In experiments on CuBiS2 (Pnma), the formation enthalpy is -138.2 kJ/mol (298 K, EMF). We ran PET-OMAD-S (machine-learned potential) on CuBiS$_{2}$ (space group R$\bar{3}$m, rhombohedral) and found that its formation enthalpy is -0.21 eV/atom.